W4C3 [R-3m] was studied in r²SCAN, where its lattice constant a equals 3.022 Å, its lattice constant c equals 29.91 Å, its density equals 16.24 g/cm³, its mean distance to the nearest neighbour equals 2.133 Å and its shortest distance between two atoms equals 2.125 Å. Within r²SCAN, Fe substituting for Pt (next to 8 Co, 2 Nb and 2 Ti) in Ti2NbCo6Pt3 [Pm] (1 in 6) is found to have a lattice constant a of 5.242 Å, a lattice constant b of 3.726 Å, a lattice constant c of 8.284 Å, a mean distance from the doped site to its 12 nearest neighbours of 2.594 Å and a change in volume per atom of 1.094 %. Nitrogen at the phosphorus position in As₃Ga₄P [P4̄m2] (site fraction 1/4) was studied in r²SCAN, where its lattice constant a equals 3.934 Å, its lattice constant c equals 11.05 Å, its mean distance from the doped site to its 4 nearest neighbours equals 2.069 Å and its change in volume per atom equals -3.236 %. Mo substituting for Ti in TiCu2Al4 [R3m] (1 in 4) was studied in r²SCAN, where its lattice constant a equals 2.814 Å, its lattice constant c equals 45.01 Å, its mean distance from the doped site to its 12 nearest neighbours equals 2.798 Å and its change in volume per atom equals -0.603 %. Within r²SCAN, gold at the indium position in WZ AsIn (site fraction 1/18) is found to have a lattice constant a of 4.286 Å, a lattice constant c of 7.098 Å, a mean distance from the doped site to its 4 nearest neighbours of 2.533 Å and a change in volume per atom of -0.878 %. Arsenic at the silicon position (site 8 of 10) in Si₅Sn [P1] (site fraction 1/30) was studied in r²SCAN, where its lattice constant a equals 3.986 Å, its lattice constant b equals 7.993 Å, its lattice constant c equals 8.878 Å, its mean distance from the doped site to its 4 nearest neighbours equals 2.467 Å and its change in volume per atom equals 0.174 %. Silver at the lead position in Cs₂PbTe₂ [C2/c] (site fraction 1/6) was studied in r²SCAN, where its lattice constant a equals 11.26 Å, its lattice constant b equals 15.72 Å, its lattice constant c equals 7.755 Å, its mean distance from the doped site to its 4 nearest neighbours equals 2.954 Å and its change in volume per atom equals -2.741 %. Within r²SCAN, aluminum at the silicon position (next to 10 Mo) in Ge₄Mo₉Si₂W [P1] (site fraction 1/4) is found to have a lattice constant a of 4.947 Å, a lattice constant b of 7.349 Å, a lattice constant c of 7.372 Å, a mean distance from the doped site to its 10 nearest neighbours of 2.719 Å and a change in volume per atom of 0.528 %. Within r²SCAN, La6Al7 [R-3m] is found to have a lattice constant a of 5.861 Å, a lattice constant c of 33.06 Å, a density of 5.178 g/cm³, a mean distance to the nearest neighbour of 3.012 Å and a shortest distance between two atoms of 2.869 Å. AgAu₂Ca₃In₃ [P31m] was studied in r²SCAN, where its lattice constant a equals 7.973 Å and its lattice constant c equals 3.875 Å. Aluminum at the germanium position in GeSi₆ [R3̄m] (site fraction 1/8) was studied in r²SCAN, where its lattice constant a equals 3.871 Å, its lattice constant c equals 66.52 Å, its mean distance from the doped site to its 4 nearest neighbours equals 2.428 Å and its change in volume per atom equals 0.308 %. Within GGA-PBEsol, GdCuO3 [R-3c] is found to have a lattice constant a of 5.436 Å and a lattice constant c of 12.52 Å. LaPt2Ni [C2/m] was studied in GGA-PBEsol, where its lattice constant a equals 9.337 Å, its lattice constant b equals 5.392 Å and its lattice constant c equals 8.918 Å. Within r²SCAN, W5Mo3 [P4/mmm] is found to have a lattice constant a of 3.162 Å, a lattice constant c of 12.65 Å, a density of 15.85 g/cm³, a mean distance to the nearest neighbour of 2.737 Å and a shortest distance between two atoms of 2.736 Å. Within r²SCAN, germanium at the phosphorus position (site 1 of 3) in AsIn₆N₂P₃ [P3m1] (site fraction 1/9) is found to have a lattice constant a of 3.977 Å, a lattice constant c of 19.87 Å, a mean distance from the doped site to its 4 nearest neighbours of 2.557 Å and a change in volume per atom of 0.467 %. Manganese at the titanium position (site 2 of 3) in Ga₂N₂TaTi₃ [P3m1] (site fraction 1/12) was studied in r²SCAN, where its lattice constant a equals 3.002 Å, its lattice constant c equals 13.41 Å, its mean distance from the doped site to its 3 nearest neighbours equals 2.141 Å and its change in volume per atom equals -0.140 %. Within GGA-PBEsol, a 2D sheet of ClHf₃Se₉TiZr (small pair separation) is found to have a lattice constant a of 7.313 Å, a lattice constant b of 15.90 Å, a height between the outermost atoms of 3.330 Å and a shortest distance between the two Cl atoms of 3.448 Å. Silver at the rhodium position in CRh₂RuY [Cmmm] (site fraction 1/12) was studied in r²SCAN, where its lattice constant a equals 5.923 Å, its lattice constant b equals 5.921 Å, its lattice constant c equals 4.103 Å, its mean distance from the doped site to its 2 nearest neighbours equals 2.201 Å and its change in volume per atom equals 1.033 %. Gold at the cobalt position in Al₃CoPd₂ [P4/mmm] (site fraction 1/4) was studied in r²SCAN, where its lattice constant a equals 3.014 Å, its lattice constant c equals 9.075 Å, its mean distance from the doped site to its 8 nearest neighbours equals 2.645 Å and its change in volume per atom equals 3.307 %. Tin at the gallium position (site 2 of 3) in Al₃Ca₂Ga₄Zn [C222] (site fraction 1/12) was studied in r²SCAN, where its lattice constant a equals 6.100 Å, its lattice constant b equals 6.066 Å, its lattice constant c equals 10.90 Å, its mean distance from the doped site to its 4 nearest neighbours equals 2.724 Å and its change in volume per atom equals 2.235 %. Mn substituting for Bi in MgBi2O6 [P42/mnm] (1 in 8) was studied in r²SCAN, where its lattice constant a equals 4.806 Å, its lattice constant c equals 9.632 Å, its mean distance from the doped site to its 6 nearest neighbours equals 1.918 Å and its change in volume per atom equals -2.835 %. Within r²SCAN, Al₄Cu₃La₂Pd [P4̄m2] is found to have a lattice constant a of 4.305 Å and a lattice constant c of 10.22 Å. Within r²SCAN, Fe substituting for Cu in CuBS2 [I-42d] (1 in 8) is found to have a lattice constant a of 4.988 Å, a lattice constant c of 9.049 Å, a mean distance from the doped site to its 4 nearest neighbours of 2.263 Å and a change in volume per atom of 0.192 %. F substituting for N (site 4 of 4) in Mo7CrN8 [P3m1] (12.5% F) was studied in r²SCAN, where its lattice constant a equals 5.694 Å, its lattice constant c equals 5.740 Å, its mean distance from the doped site to its 6 nearest neighbours equals 2.330 Å and its change in volume per atom equals 2.489 %.